First-principles data

Task: estimate the DFT-HSE06 result for rhombohedral GaGdCl (No. 166).
Answer: computed energy gap 0.00 eV

Q: What does Kwant, on bands from HSE06 with spin-orbit coupling give for orthorhombic SnSr2 (No. 62)?
A: The J_peak (forward tunnelling) is 2.3 log₁₀ of A/cm², the zero-bias specific tunnel resistance is -4 log₁₀ of Ω cm² and the tunneling current density at 0.3 V reverse bias is 4.55 log₁₀ of A/cm².

Q: What does MPB, on r2SCAN with the gap of HSE06 give for KGaPH (P3m1)?
A: The minimum waveguide pitch (two guides, λ = 1550 nm) is 1587 nm.

Q: What does strained cells' stresses (r2SCAN) give for tetragonal SnHgRb2Te4 (No. 121) (temperature: 600, bands: hse06, carriers: electrons, doping: 19)?
A: The longitudinal elastic constant supplied to AMSET is 30 GPa.

Task: estimate the DFT-r2SCAN result for the (210) surface of AgGaO2 (Pna21) (remark: may be polar).
Answer: surface energy per unit area 1.03 J m-2

Task: estimate the DFT-r2SCAN result for the (210) surface plane of C15 Laves phase V2Ta.
Answer: surface energy per unit area 2.99 J m-2

Q: What does DFT-PBEsol give for orthorhombic Sc7Ge2Te2 (No. 44)?
A: The shear modulus μ is 42 GPa and the modulus of elasticity in tension is 108 GPa.

Task: estimate the DFT-r2SCAN result for tetragonal BeZn4S5 (No. 119).
Answer: κ_L along the highest-κ direction at 300 K (r2SCAN, BTE) 21.52 W/(m·K) and r2SCAN isotope effect P = (κ_pure − κ_nat)/κ_nat on the lattice thermal conductivity at 300 K 5.8 %

Q: What does DFT-r2SCAN give for the (3-2-12) surface plane of rhombohedral Sr6YScB6O18 (No. 148)?
A: The surface energy per unit area is 0.93 J m-2.

Q: What does DFT-r2SCAN give for the (103) surface of Mn4RuGa5 (P4/mmm)?
A: The work function φ is 4.30 eV.

Q: What does DFT-r2SCAN give for Ti5Si (R32)?
A: The bulk modulus is 129 GPa.

Q: What does DFT-r2SCAN give for monoclinic OsCaSi2 (No. 11)?
A: The formation energy per atom is -0.58 eV/atom.

Task: estimate the DFT-r2SCAN result for ZrGa3 (I4/mmm).
Answer: shear modulus μ 83 GPa and modulus of elasticity in tension 198 GPa

Task: estimate the DFT-r2SCAN result for the (11-26) surface plane of rhombohedral NbNaO3 (No. 167).
Answer: surface energy per unit area 1.12 J m-2

Task: estimate the DFT-r2SCAN result for the (105) surface plane of tetragonal Co2ThB2 (No. 139) (spin-unpolarized).
Answer: work function φ 3.19 eV

Task: estimate the r2SCAN, with independent particles result for orthorhombic CuMg4Y (No. 65).
Answer: imaginary part of the film's refractive index at 193 nm 1.52 and film RI at 193 nm 0.51

Task: estimate the DFT-r2SCAN result for Sc2TiN3 (I4/mmm).
Answer: electrical resistivity of a square nanowire 8 nm wide at 300 K (r2SCAN, with any SOC correction) 25.5 μΩ-cm, τ_Drude (300 K, r2SCAN, SOC-corrected where applicable) 10.6 fs, ρ_ph(77 K) from Ziman's resistivity formula 1.50 μΩ-cm, bare plasma frequency from the r2SCAN functional, after any correction for spin-orbit effects 5.00 eV, relative increase in electron-phonon resistivity with temperature at 300 K in r²SCAN (spin-orbit correction included, if any) 0.447 % per K and r2SCAN electrical resistivity anisotropy ratio (max/min, including any SOC correction) 1.44

Q: What does r2SCAN+rVV10 give for Ga2Te5 (C2/m) (gap: own, wavelength: 589, thickness: 500)?
A: The computed optical absorption edge minus bandgap is 0.40 eV, the computed Kane energy parameter of the lowest vertical band-to-band transition is 0.11 eV, the refractive index at 589 nm is 4.74 and the birefringence value (Δn) at λ = 589 nm is 1.904.

Q: What does DFT-r2SCAN give for the (211) surface plane of orthorhombic RuNbB (No. 51)?
A: The surface energy per unit area is 3.00 J m-2.

Q: What does DFT-HSE06 give for orthorhombic Zr2HfN4 (No. 62)?
A: The computed E_g^dir is 1.96 eV and the computed E_g^SOC is 1.96 eV.

Task: estimate the DFT-r2SCAN result for cubic Mo7Ti (No. 229).
Answer: formation energy per atom -0.09 eV/atom

Q: What does DFT-HSE06 give for monoclinic Ga2Te3 (No. 9)?
A: The computed E_g^dir is 1.58 eV.

Q: What does r2SCAN+U give for triclinic W2NiLi2O8 (No. 2)?
A: The computed E_g^dir is 3.75 eV and the computed E_g^SOC is 3.69 eV.

Q: What does DFT-r2SCAN give for orthorhombic Pd6Si (No. 63)?
A: The principal plasma energy ratio ħω_p,mid/ħω_p,max is 0.87, the flat-surface solar absorptance is 37 %, the luminous transmittance in daylight (10 nm film) is 24 %, the plasmonic figure of merit −ε′/ε″ at 633 nm is 0.37, the reflectance R at λ = 633 nm is 63 % and the reflectance difference between polarizations at 633 nm is 3 points.

Q: What does DFT-r2SCAN give for orthorhombic Sc2Ba2O5 (No. 55) (temperature: 300, carriers: electrons, doping: 19)?
A: The n-type power factor anisotropy at 300 K (AMSET, best-axis peak over worst-axis value at the same doping) is 7.0, the maximum figure of merit zT under electron doping at 300 K using an assumed lattice thermal conductivity is 0.10, the CBM deformation potential E_def is 2.3 eV, the electronic relative permittivity ε_el provided to AMSET is 4.1, the zero-frequency dielectric constant ε(0) given to AMSET is 17.7 and the effective polar phonon energy is 56 meV.

Task: estimate the DFT-HSE06 result for orthorhombic Sn2IF3 (No. 20).
Answer: n-type Fermi surface complexity factor N_v*K* from HSE06 1.3, smallest principal electron effective mass (HSE06) 0.36 m_e, m_e* (HSE06, heaviest direction) 1.79 m_e, min[E_CB2(k) − E_CB1(k)] for k near the CBM (HSE06) 0.08 eV, assured electron complexity factor (HSE06) 1.3 and assured m*_DOS,e (HSE06) 0.61 m_e

Q: What does Meep, on r2SCAN+U with the gap of HSE06 give for tetragonal MnSr2SbO6 (No. 87)?
A: The wire-grid polarisation extinction ratio for 365 nm light is 3.9 dB and the wire-grid transmission for the passed polarisation at 365 nm is 81 %.

Task: estimate the DFT-r2SCAN result for orthorhombic MoLa2N3 (No. 71).
Answer: formation energy per atom -1.27 eV/atom

Q: What does DFT-r2SCAN give for tetragonal ordered ScSe0.5S0.5 (No. 123)?
A: The total magnetic moment per atom is 0.00 μ_B/atom.

Task: estimate the DFT-HSE06 result for Zn4Te3Se (P-43m).
Answer: computed E_g^dir 1.98 eV, calculated density 5.46 g/cm3 and E_hull (compound itself excluded from the hull) 18 meV per atom

Task: estimate the DFT-PBEsol result for the (001) surface plane of orthorhombic Sc6SbSe4 (No. 63).
Answer: surface energy per unit area 0.86 J m-2

Q: What does TASK give for trigonal MgLiNaS2 (No. 156)?
A: The computed difference between the minimum direct gap and the fundamental gap with the TASK functional is 0.00 eV.